First-principles data

| compound | space group | method | computed band gap [eV] |
|---|---|---|---|
| orthorhombic La₂AcRhO₇ | Cmcm | HSE06 | 0.97 |
| tetragonal LiZnAlSb₂ | P4̄m2 | HSE06 | 1.24 |